crystal & system & functional & spin magnetic moment within the atom-centered spheres of the TiO at 75.96 fs into the trajectory [μ_B] & spin magnetic moment within the atom-centered spheres of the TiO at 91.12 fs into the trajectory [μ_B] & spin magnetic moment within the atom-centered spheres of the TiO at 107.36 fs into the trajectory [μ_B] & spin magnetic moment within the atom-centered spheres of the TiO at 123.4 fs into the trajectory [μ_B] & spin magnetic moment within the atom-centered spheres of the TiO at 142.74 fs into the trajectory [μ_B] & spin magnetic moment within the atom-centered spheres of the TiO at 161.24 fs into the trajectory [μ_B] \\
\hline
initially bare TiN(100), with N replaced by 2 O at 5.6 per nm² & recoil ejection of TiO from the surface, single trajectory, E_recoil = 13.95 eV, TiO with its bridging ligands kicked collectively along the outward normal, 3 Ti–N + 2 Ti–O + 1 O–Ti bonds to the surface, Ti depth 1.77 Å below the top atom, cell area 0.71 nm², 0 K & r2SCAN molecular dynamics & 1.28 & 1.42 & 1.48 & 1.39 & 1.23 & 1.17 \\